DFT results

formula & symmetry & method & wavelength (dip in reflectance) [nm] & reflectance (dip in reflectance) [%] \\
\hline
magnesium iridium aluminum silicide Mg$_4$Ir$_2$AlSi & P-6m2 & DFT (r2SCAN) & 570 & 44 \\